Simulation summary

α-quartz SiO2(0001) with 9.7 geminal silanols per nm², etch step (*O)2Si(OH)2 + H2O(g) + H2O(g) → (*O)Si(OH)3 + *OH + H2O(g) (H2O breaking the Si-O back bond, with a second H2O as the proton's relay), 1.44 nm² cell
functional: transition-state theory on r²SCAN+rVV10
remark: this method missed its lab check on barriers
log10 of the rate constant of crossing the barrier in s⁻¹ (from the adsorbed state, 25 °C): -21.4
log10 of the rate constant of crossing the barrier in s⁻¹ (from the adsorbed state, 250 °C): -7.2
log10 of the rate constant of crossing the barrier in s⁻¹ (from the adsorbed state, 600 °C): 0.3

adsorbate-free Si(001)-(2×1), reaction SbH3(g) → SbH2* + H* (dissociative adsorption; SbH2 goes to the Si atom and H to the Ge atom) at the two atoms of one dimer (bare Si and bare Ge), 2.36 nm² cell
functional: transition-state theory on RPBE//r²SCAN+rVV10
remark: r2SCAN+rVV10 missed its lab check on barriers; a lower path may exist
log10 of the rate constant of crossing the barrier in s⁻¹ (from the adsorbed state, 800 °C): 9.7
log10 of the rate constant of crossing the barrier in s⁻¹ (from the adsorbed state, 1000 °C): 10.2